Sn3Ge4Si5 in P3m1, -1.5% biaxial strain in the (0001) plane by DFT-PBEsol => atomic volume 23.7 Å³ per atom
rhombohedral barium titanium oxide in No. 160, +4.5% shear strain between [0001] and [11-20] by PBEsol0 => calculated smallest direct gap 4.997 eV [observed: unstrained BaTiO3 (tetragonal, P4mm): smallest direct gap = 3.13 eV (single crystal, 298 K, from k^2 extrapolation, optical absorption edge)]
ordered Ge₀.₅Si₀.₅O₂ in No. 14, +1% uniaxial strain along [100], other dimensions held by DFT (LDA) => calculated band gap 2.62 eV
ScTiCo₄ in No. 216 by DFT-PBE => electronic density of states near the Fermi level (within about 0.2 eV) 1.077 states/eV per atom
MgPbO₂, two-dimensional (2D) nanosheet, +1% biaxial strain in its plane by HSE06@PBE => calculated band gap 3.03 eV
BN in Fmm2 by rev-vdW-DF2 => structural energy difference relative to the P63/mmc form -0.01 meV per atom
ordered Ba₀.₅Sr₀.₅ZrO₃ in No. 123, +1% biaxial strain in the (001) plane by HSE06@PBE => calculated band gap 5.03 eV
B4AsN3 in P-43m by DFT-PBEsol => lowest zone-center optical phonon frequency (negative if imaginary) 365.2 cm⁻¹
Al₃AsSb₂ in No. 156, +1.5% shear strain between [0001] and [1-100] by DFT-PBEsol => lowest zone-center optical phonon frequency (negative if imaginary) 44.09 cm⁻¹
ordered In₀.₅Ga₀.₅AlSe₃ in No. 146, +2% uniaxial strain along [11-20] by DFT-PBEsol => atomic volume 21.9 Å³ per atom
titanium(IV) oxide in No. 225, on the lattice of HfO2 by DFT-HSE06 => calculated band gap 2.29 eV [observed: unstrained TiO2 (anatase, I41/amd): band gap = 3.3 eV]
AlScO₃ in No. 156 by MACE-MPA-0 (machine-learned potential) => bulk modulus B_0 87 GPa [observed: AlScO3 (GdFeO3-type perovskite, Pnma): bulk modulus = 218 GPa (isothermal, from high-pressure compression)]